With DFT (r2SCAN), we obtain for ZnGeO$_3$ ilmenite ((0001) in-plane biaxial strain of +2.4%, no out-of-plane cell relaxation) a total energy per atom referenced to zero strain of 18.42 meV/atom and a half-trace of the in-plane stress tensor (compression negative) of 11.83 GPa.